Calculated properties

Compound; Space group; System; Method; Remark; Result
gaseous NiI(NH2); -; name: amidoiodonickel; G0W0@ωB97X-D3(BJ)//ωB97X-D3(BJ); not checked against measurements; "binding energy of occupied level 13 counted down from the HOMO, degenerate levels counted once 12.9 eV; binding energy of occupied level 14 counted down from the HOMO, degenerate levels counted once 13.4 eV; binding energy of occupied level 15 counted down from the HOMO, degenerate levels counted once 13.9 eV; binding energy of occupied level 16 counted down from the HOMO, degenerate levels counted once 14.7 eV; binding energy of occupied level 17 counted down from the HOMO, degenerate levels counted once 15.6 eV; binding energy of occupied level 18 counted down from the HOMO, degenerate levels counted once 16.9 eV"
amorphous InGaZnO4 (cooled at 3 K/ps); -; "Ga atom (bonded to 4 O; 3.61 Å from the defect) at interstitial H (charge -1; as H on metal; nearest metals Ga at 1.8 Å, In at 1.9 Å, Ga at 2.6 Å, In at 2.8 Å and Zn at 3.5 Å)"; DFT (r2SCAN); "such values missed their lab check; a learned potential made the glass; usually not the lowest form at this charge; includes a lasting rearrangement of the glass"; "quadrupole interaction constant C_Q of the ⁷¹Ga nucleus -19.5 MHz; EFG tensor asymmetry 0.79"
a-GaZnO (Ga:Zn = 5:1); -; hydroxyl's O at interstitial H (charge +1); r2SCAN with a full core hole; "such values missed their lab check; a learned potential made the glass; some sites include a lasting rearrangement of the glass"; "O K-edge absorption onset averaged over the 4 sites bonded to 1 Ga and 1 Zn (0.25 Mb threshold, 1 eV broadening, calibrated to the measured ZnO peak) 533.75 eV; normalized first moment of the O K-edge absorption spectrum over 528–548 eV (1 eV broadening, calibrated to the measured ZnO peak, 33-site average) 539.70 eV; spectral centre of mass of the O K-edge absorption (528 to 548 eV, 1 eV smearing, calibrated using the measured peak of ZnO, minimum among 33 sites) 539.12 eV; spectral centre of mass of the O K-edge absorption (528 to 548 eV, 1 eV smearing, calibrated using the measured peak of ZnO, maximum among 33 sites) 540.13 eV; site-to-site variation (1σ) in the O K-edge XAS centroid energy across 33 sites 0.28 eV; spectral center of mass of the oxygen K-edge XAS within 528–548 eV, after 1 eV broadening and alignment to the measured ZnO peak, mean over the 24 oxygen sites 2-fold coordinated by gallium 539.77 eV"
intermediate in the aqueous cleavage of the Ge-Ge bond of Ge(OGeH3)(GeH3)2-GeH3 (a cluster model of germanium under its native oxide) by OH⁻; -; "3 further explicit waters, etchant at 1 mol/L, direct path with no adduct; at this point: with the bond broken and a new group on the center"; B3LYP-D4/C-PCM; a structure keeps a stray imaginary mode; Ge-Ge bond distance (bond to the leaving group) 4.332 Å
Ti5Si3; P63/mcm; Os migration by the vacancy mechanism, on Ti's site, paired with a vacancy of Ti; RPBE on r2SCAN geometries; "not checked against measurements; activation energies built on it missed their lab check"; "energy barrier for migration parallel to [001] 2.96 eV; Em (3D), upper bound 3.47 eV; highest transition-state energy among the impurity hops, referenced to the ground-state impurity–vacancy complex 2.96 eV"
Ge(100)-(2×1):Cl with Cl–Ge–Ge–Cl dimers; -; "surface Ge atom (bonded to Cl and 2 Ge, and to O of the adsorbate; 1.0 Å below the adsorbate-free surface's top heavy atom) beside reacted RuO4 (inserted into a surface bond), adsorption density 0.78 nm⁻²"; PBEsol ΔSCF on r2SCAN+rVV10 geometries; "its lab check passed, but had no case like this; a 3p hole stands in for the 3d one; other products may be lower"; "Ge 3d5/2 BE (vs. E_vac of the adsorbate-free surface, one-point calibration to experiment) 35.71 eV; germanium 3d5/2 core-electron binding energy shift (ΔCEBE) from the same level in the substrate 0.50 eV"
amorphous TeO₂ with one added Mo atom; -; q = +3, mean over supercells; PBEsol on r2SCAN geometries; "not checked against measurements; a learned potential made the glass; a lower path may be missing; a saddle is unconfirmed"; Em for migration 10 Å away from the lowest-energy site 3.66 eV
β-SiC; -; C self-interstitial, spin magnetic moments of 1 and 2 μB in charge states +1 and 0, respectively; r2SCAN + one-dimensional multiphonon theory with HSE06 coupling; "the spin is unsure; the carrier changes its orbital on the way; from an extrapolated curve; other routes probably dominate; such values missed their lab check badly, and real capture can be far faster"; hole capture cross section by direct multiphonon emission at room temperature for the defect in charge state 0 3.7e-18 cm²
α-quartz SiO2; P3221; C on O's site next to S on O's site, charge +1, spin 1/2, about C1 symmetry, nucleus: Si with 3 O at 1.58 to 1.60 Å and 1 S at 2.27 Å, 3.61 Å from the atom with the most spin; hybrid DFT (HSE06); the isotropic part lacks core polarization; "smallest-magnitude principal value of the ²⁹Si hyperfine tensor -67.2 MHz; median-magnitude eigenvalue of A(²⁹Si) -67.5 MHz; largest-magnitude principal value of the ²⁹Si hyperfine tensor -84.8 MHz"
bare (1̄11) surface of monoclinic ZrO₂; -; Cl atom (bonded to Ti) of intact adsorbed TiCl4, adsorption density 0.75 nm⁻²; r2SCAN ΔSCF on r2SCAN+rVV10 geometries; not checked against measurements; "Cl 2p3/2 BE shift (reference: Cl attached to Ti in TiCl₄ vapor) -1.86 eV; Cl 2p3/2 CLS in the initial-state approximation, relative to Cl bonded to Ti in isolated TiCl₄ molecules -0.70 eV; core-hole screening part of the Cl 2p3/2 CLS relative to Cl bonded to Ti in an isolated TiCl₄ molecule -1.16 eV"
amorphous Ga-Zn oxide (Ga:Zn = 1:5); -; "O atom (bonded to 1 Ga and 2 Zn; 3.08 Å from the defect) at an O vacancy holding one H (charge -1; as H on metal; the missing O was bonded to 1 Ga and 3 Zn; nearest metals Ga at 1.7 Å, Zn at 1.8 Å, Zn at 2.3 Å, Zn at 2.6 Å and Zn at 3.1 Å)"; DFT (r2SCAN); "not checked against measurements; a learned potential made the glass; it may ionize in a larger cell; metals trap two of the electrons, and in HSE06 such forms are almost never as stable as charge +1; without the cell's charged background, about 0.2 eV higher per unit of positive charge; with the core hole its sign may differ"; "initial-state O 1s core-level shift (CLS) from the mean O binding energy in the defect-free film -0.22 eV; defect-induced initial-state shift in the O 1s binding energy of the same atom 0.08 eV"
bare Rh(111); -; reaction TaCl5 → TaCl4* + Cl* (dissociative adsorption), 0.99 nm² cell; rev-vdW-DF2//r2SCAN+rVV10; "r2SCAN+rVV10 missed its lab check on barriers; its electronic state is in doubt; r2SCAN+rVV10's magnetism here may be an artefact"; "ΔE‡ (from the adsorbed state) 0.06 eV; transition-state energy relative to the separated reactants -2.85 eV; reverse activation barrier Ea(rev) 0.42 eV"